First-principles data

At the r2SCAN+rVV10 level, delafossite CuScO<sub>2</sub> (R-3m, no. 166) shows an E<sub>form</sub> of -2.62 eV per atom.
At the PBE0 level, AcZrNbO<sub>6</sub> (P-31c, no. 163) shows a high-frequency dielectric constant of 3.92, a frequency of the lowest Γ-point optical mode of 72 cm^-1 and a highest zone-centre vibrational frequency including the LO shift of 735 cm^-1.
According to strained cells' stresses (r2SCAN), TlSe-type TlInS<sub>2</sub> (I4/mcm, no. 140) (temperature: 600, bands: hse06, carriers: electrons, doping: 19) has a P-wave modulus (AMSET input) of 46 GPa.
According to Boltzmann equation in r2SCAN, KBaYMoO<sub>6</sub> (F-43m, no. 216) (temperature: 300) has an average κ<sub>L</sub> at 300 K (BTE, r2SCAN) of 3.06 W/mK, a smallest eigenvalue of the κ<sub>L</sub> tensor at 300 K (r2SCAN-BTE) of 3.06 W/mK, a r2SCAN Boltzmann-transport lattice thermal conductivity anisotropy (highest/lowest direction) at 300 K of 1.00, a r2SCAN BTE mode-averaged phonon linewidth normalized by frequency at 300 K of 3.84 % and a proportion of κ<sub>L</sub> due to wave-like phonon tunnelling at 300 K (Boltzmann equation, r2SCAN) of 16.51 %.
According to r2SCAN+rVV10, MgAs<sub>2</sub>P<sub>2</sub> (P4<sub>1</sub>2<sub>1</sub>2, no. 92) has a mass density of 3.68 g/cc, an energy above the convex hull of competing phases of 34 meV/atom and an E<sub>coh</sub> per atom of 3.32 eV per atom.
At the phonons alone in PBEsol, with the spins held in order, at 300 K level, Li<sub>3</sub>Mn<sub>4</sub>CoNi<sub>4</sub>Ge<sub>4</sub> (P-43m, no. 215) shows a resistivity due to electron-phonon scattering at 300 K of 22.07 micro-ohm cm and a phonon-limited electron mean free path at 300 K of 9.9 nm.
At the BEEF-vdW level, Ag<sub>2</sub>Hg<sub>2</sub>GaAsSe<sub>6</sub> (Cm, no. 8) shows a mean atomic volume of 28.5 A^3/atom.
At the r2SCAN+rVV10 level, AgInTeSe (Pna2<sub>1</sub>, no. 33) shows a mean atomic volume of 30.4 A^3/atom.
According to vdW-DF-cx, IrTe2 (Pnnm) has a magnetic moment of 0.00 μ_B/atom.
According to Boltzmann equation in r2SCAN, Li2CuVS4 (P-42m) (temperature: 300) has an average κ<sub>L</sub> at 300 K (BTE, r2SCAN) of 5.97 W/mK, a minimum over directions of the r2SCAN lattice thermal conductivity (LTC) at 300 K of 3.20 W/mK, a κ<sub>L</sub>,max/κ<sub>L</sub>,min (r2SCAN, 300 K) of 3.6, a r2SCAN average phonon linewidth-to-frequency ratio at 300 K of 2.6 % and a proportion of κ<sub>L</sub> due to wave-like phonon tunnelling at 300 K (Boltzmann equation, r2SCAN) of 1.81 %.
At the r2SCAN, from the optical spectrum level, La<sub>2</sub>Ge<sub>3</sub>Te<sub>5</sub>Se<sub>5</sub> (Pmn2<sub>1</sub>, no. 31) (wavelength: 633, thickness: 10) shows an intraband plasma energy ħω_p of 5.06 eV.
According to r²SCAN, a (010) slab of Hf<sub>2</sub>Zr<sub>2</sub>CuAu (Cmmm, no. 65) has a specific surface energy of 1.67 J/m2.